## wurtzite AlN (P63mc, #186), H–H defect pair (H_i–H_i), charge -1, spin 1/2, about C3v symmetry, nucleus: Al with 4 N at 1.88 to 1.89 Å, 3.83 Å from the atom with the most spin, mean of 3 alike
DD-PBE0 on HSE06 geometries results
remark: this charge is never the stable one; the isotropic part lacks core polarization
²⁷Al isotropic hyperfine coupling constant: 2.88 MHz
²⁷Al dipolar hyperfine coupling b (A∥ = a_iso + 2b): 0.55 MHz

## corundum (Al2O3), Fe substituting for Al (Fe_Al), charge 0, spin 5/2, about C3 symmetry, nucleus: Al with 6 O at 1.85 to 1.97 Å, 2.82 Å from the atom with the most spin, mean of 3 alike
PBEsol on HSE06 geometries results
remark: the isotropic part lacks core polarization
²⁷Al isotropic hyperfine coupling constant: 1.06 MHz
²⁷Al dipolar hyperfine coupling b (A∥ = a_iso + 2b): 0.84 MHz